aqueous species Hf(C₂O₄)(OH)(H₂O)₄⁺, pentagonal bipyramidal, singlet, ligand bound by 2 carboxyl O; ligand, in any protonation state: oxalate; B3LYP-D4/C-PCM with 12 explicit outer waters; average bond distance between Hf and the carboxyl O of the ligand 2.178 angstrom; mean Hf–O(hydroxo) distance 2.009 angstrom; mean bond length ⟨Hf–O_w⟩ 2.214 angstrom; number of hydrogen bonds accepted from the solute by outer-shell water molecules 9; H-bond count with outer waters (solute as acceptor) 3